First-principles data

a single Mo adatom at a close-packed step, with Ag in every second site of its edge, of Mo(110) / r2SCAN+rVV10 (remark: the adatom is metastable, as it's lower once it enters or rearranges the surface; the slab's magnetism may be an artefact; the added element's arrangement is assumed) / shortest distance to an Mo atom at the bottom of the step: 2.41 angstrom / Bader partial charge at the base of the step: -0.10 e / magnitude of the Hirshfeld spin moment at the step's foot: 0.02 μB